When YMn2Ga2 in I4/mmm is calculated with DFT-r2SCAN, the highest magnetic moment on any atom is 3.74 Bohr magnetons, the Js is 0.00 T, the abs((N_↑ − N_↓)/(N_↑ + N_↓)) at EF is 0.00 % and the energy advantage of parallel spin alignment over the best alternative arrangement is -153 meV per magnetic atom.
When PbHgCs2 in Cmcm is calculated with DFT-r2SCAN, the net magnetic moment μ is 0.0 μB/atom.